DFT results

When Tm3Sb [P42/n] (wavelength: 633, thickness: 10) is calculated with PBEsol, the b* color value (+ yellow, − blue) is 5, the C* (CIE L*C*h) is 5, the planar-surface αs is 48 %, the daylight transmittance at a film thickness of 10 nm is 36 %, the bandwidth of hyperbolic dispersion is 0.00 eV and the variation of reflectance R with polarisation at 633 nm is 3 points.
We ran PBEsol on La3SrTe4 [Cmmm] (wavelength: 633, thickness: 10) and found that its b* color value (+ yellow, − blue) is -12, its C* (CIE L*C*h) is 13, its planar-surface αs is 61 %, its daylight transmittance at a film thickness of 10 nm is 75 %, its bandwidth of hyperbolic dispersion is 0.00 eV and its variation of reflectance R with polarisation at 633 nm is 1 points.
We ran PBEsol on Pr3SbTe2 [Immm] (wavelength: 633, thickness: 10) and found that its b* color value (+ yellow, − blue) is -5, its C* (CIE L*C*h) is 6, its planar-surface αs is 56 %, its daylight transmittance at a film thickness of 10 nm is 47 %, its bandwidth of hyperbolic dispersion is 0.00 eV and its variation of reflectance R with polarisation at 633 nm is 1 points.
When Hg5Pb [Pmmn] (wavelength: 532, thickness: 10) is calculated with PBEsol, the b* color value (+ yellow, − blue) is 0.0, the C* (CIE L*C*h) is 1, the planar-surface αs is 23 %, the daylight transmittance at a film thickness of 10 nm is 18 %, the bandwidth of hyperbolic dispersion is 0.00 eV and the variation of reflectance R with polarisation at 532 nm is 2 points.
We ran r2SCAN on Fe4LaSb12 [Im-3] (wavelength: 633, thickness: 10) and found that its b* color value (+ yellow, − blue) is -3, its C* (CIE L*C*h) is 3, its planar-surface αs is 45 %, its daylight transmittance at a film thickness of 10 nm is 13 %, its bandwidth of hyperbolic dispersion is 0.00 eV and its variation of reflectance R with polarisation at 633 nm is 0 points.
When Fe8GaHf3 [R3m] (wavelength: 633, thickness: 10) is calculated with r2SCAN, the b* color value (+ yellow, − blue) is 4, the C* (CIE L*C*h) is 5, the planar-surface αs is 41 %, the daylight transmittance at a film thickness of 10 nm is 18 %, the bandwidth of hyperbolic dispersion is 0.00 eV and the variation of reflectance R with polarisation at 633 nm is 2 points.
When C2GaV5 [Immm] (wavelength: 633, thickness: 10) is calculated with r2SCAN, the b* color value (+ yellow, − blue) is 1, the C* (CIE L*C*h) is 2, the planar-surface αs is 42 %, the daylight transmittance at a film thickness of 10 nm is 21 %, the bandwidth of hyperbolic dispersion is 0.00 eV and the variation of reflectance R with polarisation at 633 nm is 10 points.
When CuRh5 [P-3m1] (wavelength: 800, thickness: 10) is calculated with r2SCAN, the b* color value (+ yellow, − blue) is 3, the C* (CIE L*C*h) is 3, the planar-surface αs is 17 %, the daylight transmittance at a film thickness of 10 nm is 13 %, the bandwidth of hyperbolic dispersion is 0.00 eV and the variation of reflectance R with polarisation at 800 nm is 0 points.
We ran PBEsol on B2CNi2Y [I4/mmm] (wavelength: 633, thickness: 10) and found that its b* color value (+ yellow, − blue) is -3, its C* (CIE L*C*h) is 3, its planar-surface αs is 44 %, its daylight transmittance at a film thickness of 10 nm is 23 %, its bandwidth of hyperbolic dispersion is 0.00 eV and its variation of reflectance R with polarisation at 633 nm is 5 points.
We ran r2SCAN on Pd2SbTe [P-6m2] (wavelength: 633, thickness: 10) and found that its b* color value (+ yellow, − blue) is 4, its C* (CIE L*C*h) is 4, its planar-surface αs is 29 %, its daylight transmittance at a film thickness of 10 nm is 31 %, its bandwidth of hyperbolic dispersion is 0.00 eV and its variation of reflectance R with polarisation at 633 nm is 8 points.
When B2 ScZn [Pm-3m] (wavelength: 555, thickness: 200) is calculated with PBEsol, the b* color value (+ yellow, − blue) is -1, the C* (CIE L*C*h) is 2, the planar-surface αs is 48 %, the daylight transmittance at a film thickness of 200 nm is 0.00 %, the bandwidth of hyperbolic dispersion is 0.00 eV and the variation of reflectance R with polarisation at 555 nm is 0 points.
When AlIn3Sc4 [P4/mmm] (wavelength: 1064, thickness: 10) is calculated with r2SCAN, the b* color value (+ yellow, − blue) is 1, the C* (CIE L*C*h) is 1, the planar-surface αs is 47 %, the daylight transmittance at a film thickness of 10 nm is 26 %, the bandwidth of hyperbolic dispersion is 0.00 eV and the variation of reflectance R with polarisation at 1064 nm is 7 points.
When Bi4Sb3Te [P-3m1] (wavelength: 633, thickness: 10) is calculated with r2SCAN+rVV10, the b* color value (+ yellow, − blue) is -3, the C* (CIE L*C*h) is 3, the planar-surface αs is 30 %, the daylight transmittance at a film thickness of 10 nm is 8 %, the bandwidth of hyperbolic dispersion is 0.00 eV and the variation of reflectance R with polarisation at 633 nm is 5 points.
When Li6Sr5 [Cmmm] (wavelength: 555, thickness: 10) is calculated with PBEsol, the b* color value (+ yellow, − blue) is 5, the C* (CIE L*C*h) is 5, the planar-surface αs is 19 %, the daylight transmittance at a film thickness of 10 nm is 71.8 %, the bandwidth of hyperbolic dispersion is 0.00 eV and the variation of reflectance R with polarisation at 555 nm is 5 points.
When A15 PtV3 [Pm-3n] (wavelength: 633, thickness: 10) is calculated with r2SCAN, the b* color value (+ yellow, − blue) is 4, the C* (CIE L*C*h) is 4, the planar-surface αs is 34 % and the daylight transmittance at a film thickness of 10 nm is 12 %.
We ran r2SCAN on T2-B2SiV5 (wavelength: 430, thickness: 10) and found that its b* color value (+ yellow, − blue) is 1, its C* (CIE L*C*h) is 3, its planar-surface αs is 44 %, its daylight transmittance at a film thickness of 10 nm is 22 %, its bandwidth of hyperbolic dispersion is 0.00 eV and its variation of reflectance R with polarisation at 430 nm is 4 points.
We ran r2SCAN on La6FeSn2 [P-62m] (wavelength: 633, thickness: 10) and found that its b* color value (+ yellow, − blue) is 0.0, its C* (CIE L*C*h) is 2, its planar-surface αs is 43 %, its daylight transmittance at a film thickness of 10 nm is 24 %, its mean absorption cross section per unit volume of a small sphere in water at wavelengths from 400 to 700 nm is 16.2 μm² per μm³ and its mean absorption cross section per unit volume of a small sphere in water at wavelengths from 700 to 1350 nm is 4.2 μm² per μm³.
When orthorhombic SnTi3 (wavelength: 633, thickness: 10) is calculated with PBEsol, the b* color value (+ yellow, − blue) is 2, the C* (CIE L*C*h) is 2, the planar-surface αs is 42 %, the daylight transmittance at a film thickness of 10 nm is 23 %, the bandwidth of hyperbolic dispersion is 0.00 eV and the variation of reflectance R with polarisation at 633 nm is 6 points.
When CdCuPd2 [P4/mmm] (wavelength: 248, thickness: 10) is calculated with r2SCAN, the b* color value (+ yellow, − blue) is 4, the C* (CIE L*C*h) is 4, the planar-surface αs is 35 %, the daylight transmittance at a film thickness of 10 nm is 29 %, the bandwidth of hyperbolic dispersion is 0.00 eV and the variation of reflectance R with polarisation at 248 nm is 1 points.
When VWNi6 [Pmm2] (wavelength: 633, thickness: 10) is calculated with r2SCAN, the b* color value (+ yellow, − blue) is -2, the C* (CIE L*C*h) is 2, the planar-surface αs is 37 %, the daylight transmittance at a film thickness of 10 nm is 8 %, the bandwidth of hyperbolic dispersion is 0.00 eV and the variation of reflectance R with polarisation at 633 nm is 4 points.
When AlGa2Y6 [Pnma] (wavelength: 555, thickness: 200) is calculated with r2SCAN, the b* color value (+ yellow, − blue) is 6, the C* (CIE L*C*h) is 6, the planar-surface αs is 46 %, the daylight transmittance at a film thickness of 200 nm is 0.00 %, the bandwidth of hyperbolic dispersion is 0.00 eV and the variation of reflectance R with polarisation at 555 nm is 7 points.
We ran r2SCAN on MoOs3 [P6_3/mmc] (wavelength: 633, thickness: 10) and found that its b* color value (+ yellow, − blue) is -5, its C* (CIE L*C*h) is 6, its planar-surface αs is 36 %, its daylight transmittance at a film thickness of 10 nm is 19 %, its bandwidth of hyperbolic dispersion is 0.00 eV and its variation of reflectance R with polarisation at 633 nm is 9 points.
We ran PBEsol on Ba6Bi3O [Cmc2_1] (wavelength: 633, thickness: 10) and found that its b* color value (+ yellow, − blue) is 2, its C* (CIE L*C*h) is 2, its planar-surface αs is 67 %, its daylight transmittance at a film thickness of 10 nm is 39 %, its bandwidth of hyperbolic dispersion is 0.00 eV and its variation of reflectance R with polarisation at 633 nm is 5 points.
When Ca5CuPb3 [P63/mcm] (wavelength: 555, thickness: 200) is calculated with PBEsol, the b* color value (+ yellow, − blue) is 3, the C* (CIE L*C*h) is 3, the planar-surface αs is 42 %, the daylight transmittance at a film thickness of 200 nm is 0.00 %, the bandwidth of hyperbolic dispersion is 0.00 eV and the variation of reflectance R with polarisation at 555 nm is 9 points.
We ran r2SCAN on CoCu3Y4 [Pm] (wavelength: 555, thickness: 200) and found that its b* color value (+ yellow, − blue) is 6, its C* (CIE L*C*h) is 6, its planar-surface αs is 39 %, its daylight transmittance at a film thickness of 200 nm is 0.00 %, its bandwidth of hyperbolic dispersion is 0.00 eV and its variation of reflectance R with polarisation at 555 nm is 13 points.
When GeV5 [P4_2/mmc] (wavelength: 633, thickness: 10) is calculated with r2SCAN, the b* color value (+ yellow, − blue) is 0.0, the C* (CIE L*C*h) is 1, the planar-surface αs is 36 %, the daylight transmittance at a film thickness of 10 nm is 17 %, the bandwidth of hyperbolic dispersion is 0.00 eV and the variation of reflectance R with polarisation at 633 nm is 0 points.
We ran r2SCAN on HgPbSe [Cmme] (wavelength: 555, thickness: 200) and found that its b* color value (+ yellow, − blue) is -8, its C* (CIE L*C*h) is 8, its planar-surface αs is 50 %, its daylight transmittance at a film thickness of 200 nm is 0.00 %, its bandwidth of hyperbolic dispersion is 0.00 eV and its variation of reflectance R with polarisation at 555 nm is 4 points.
We ran PBEsol on Li2Sr2Ge3 [Cmcm] (wavelength: 633, thickness: 10) and found that its b* color value (+ yellow, − blue) is -2, its C* (CIE L*C*h) is 7, its planar-surface αs is 57 %, its daylight transmittance at a film thickness of 10 nm is 30 %, its bandwidth of hyperbolic dispersion is 0.00 eV and its variation of reflectance R with polarisation at 633 nm is 17 points.
When AlCY [Cmcm] (wavelength: 1550, thickness: 10) is calculated with r2SCAN, the b* color value (+ yellow, − blue) is 0.0, the C* (CIE L*C*h) is 1, the planar-surface αs is 57 %, the daylight transmittance at a film thickness of 10 nm is 33 %, the bandwidth of hyperbolic dispersion is 0.00 eV and the variation of reflectance R with polarisation at 1550 nm is 22 points.
We ran PBEsol on Rb3In2Sb2 [Immm] (wavelength: 555, thickness: 200) and found that its b* color value (+ yellow, − blue) is -6, its C* (CIE L*C*h) is 6, its planar-surface αs is 67 %, its daylight transmittance at a film thickness of 200 nm is 0.00 %, its bandwidth of hyperbolic dispersion is 0.36 eV and its variation of reflectance R with polarisation at 555 nm is 24 points.
We ran r2SCAN on L10 CdPd (wavelength: 633, thickness: 10) and found that its b* color value (+ yellow, − blue) is 5, its C* (CIE L*C*h) is 6, its planar-surface αs is 31 %, its daylight transmittance at a film thickness of 10 nm is 39 %, its bandwidth of hyperbolic dispersion is 0.00 eV and its variation of reflectance R with polarisation at 633 nm is 19 points.
We ran r2SCAN on GeIrZr [Pnma] (wavelength: 633, thickness: 10) and found that its b* color value (+ yellow, − blue) is 3, its C* (CIE L*C*h) is 3, its planar-surface αs is 50 %, its daylight transmittance at a film thickness of 10 nm is 23 %, its bandwidth of hyperbolic dispersion is 0.00 eV and its variation of reflectance R with polarisation at 633 nm is 8 points.